DFT results

trigonal Hf1 Pt1 S6 Zr1 [P3m1], +1.5% biaxial strain in the (0001) plane / HSE06+D3(BJ) / average volume per atom: 20.4 A^3/atom
tetragonal Cr5 Ga2 Zr1 [P-4m2] / DFT-HSE06 / average volume per atom: 13.3 A^3/atom
TaW2MoN4 [Amm2] / DFT-HSE06 / average volume per atom: 10.2 A^3/atom
cubic F6 In1 La1 [Fm-3m] / WC / average volume per atom: 21.2 A^3/atom
Li3MoO3F3 [R3], +1% biaxial strain in the (0001) plane / PET-MAD-S 1.6+D3(BJ) (machine-learned potential) / average volume per atom: 10.2 A^3/atom
cubic Bi1 Mn4 Pd4 Sb3 [P-43m] / DFT-HSE06 / average volume per atom: 20.6 A^3/atom
Sr2HfAlO6 [Fm-3m] / DFT-r2SCAN / average volume per atom: 12.3 A^3/atom
In2TeS4 [C2/m], -1.5% biaxial strain in the (001) plane / r2SCAN+D3(BJ) / average volume per atom: 25.6 A^3/atom
monoclinic Cr1 Ge4 V3 Zr4 [C2/m] / DFT-HSE06 / average volume per atom: 16.5 A^3/atom
hexagonal C1 Ga1 W2 [P6_3/mmc], at 1.5 GPa / DFT-HSE06 / average volume per atom: 13.1 A^3/atom
CsLiCdF6 [P312] / DFT-r2SCAN / average volume per atom: 18.2 A^3/atom
orthorhombic Sb1 Te1 Zn1 [Pmn2_1] / N12 / average volume per atom: 25.4 A^3/atom
Mg3InN3 [P4/mmm] / DFT-HSE06 / average volume per atom: 12.6 A^3/atom
rhombohedral Ba2 Br6 Rb1 Tl1 [R3] / PET-OMat-S (machine-learned potential) / average volume per atom: 45.8 A^3/atom
tetragonal Ba2 O6 Ru1 Sn1 [P4/mmm] / DFT-r2SCAN (remark: doubtful) / average volume per atom: 13.5 A^3/atom
tetragonal As2 Cd1 Rb2 Sr1 [P-4m2] / DFT-PBEsol / average volume per atom: 32.5 A^3/atom